Calculated properties

Crystal; Space group; Method; Result
ScKH₂As₂O₈; No. 15; r2SCAN+rVV10; "density 3.20 g/cm³; energy above competing phases 0 meV/atom; cohesive energy 4.71 eV/atom"
Sr2CuGeSi2; Fmmm; r²SCAN; "density 4.42 g/cm³; energy above competing phases 0 meV/atom; cohesive energy 4.02 eV/atom; states at Fermi level 0.12 per eV per atom"